Simulation summary

NaAgCl2 (space group P4/mmm)
functional: r²SCAN
remark: doubtful: it includes the strain energy of another functional's geometry
ΔH_mix relative to AgCl (Fm-3m) and NaCl (Fm-3m): -2.282 meV/atom